First-principles data

compound & system & theory & remark & defect formation enthalpy with the Fermi energy at midgap [eV] & ground-state defect charge for E$_{F}$ − E$_{V}$ = E$_{g}$/2 [e] & formation energy in the +1 charge state with the Fermi level at the valence band maximum [eV] & formation energy in the 0 charge state with the Fermi level at the valence band maximum [eV] & formation energy in the -1 charge state with the Fermi level at the valence band maximum [eV] & formation energy in the -2 charge state with the Fermi level at the valence band maximum [eV] \\
\hline
zircon (ZrSiO$_{4}$) & substitutional Ni impurity at the Si site, μ$_{i}$ = μ$_{i}$(pure element) for every species & HSE06 & a hybrid suits this metal reservoir poorly; not checked against measurements & 6.74 & -1 & 8.32 & 8.81 & 9.97 & 13.29 \\